DFT results

molybdenum at the (10-12)[1-210] symmetric tilt grain boundary in hcp ruthenium, replacing ruthenium 1.3 Å from the grain-boundary plane, one solute atom for every 0.69 nm²
functional: DFT-r2SCAN
remark: this method missed its lab check
segregation energy ΔE_seg from a bulk Ru substitutional site (negative if bound): -0.14 eV